DFT results

crystal & symmetry & case & theory & total spin-up minus spin-down population of the C atoms [electrons] & total spin-up minus spin-down population of the Cl atoms [electrons] & total spin-up minus spin-down population of the N atoms [electrons] & total spin-up minus spin-down population of the Si atoms [electrons] \\
\hline
4H-carborundum & P6$_3$mc & Cl$_{\mathrm{C}}$-N$_{\mathrm{C}}$, S = 1/2 defect in 4H, Q = -1, occupying two C_h sites, ~C1 symmetry & PBEsol on HSE06 geometries & 0.32 & 0.02 & 0.00 & 0.66 \\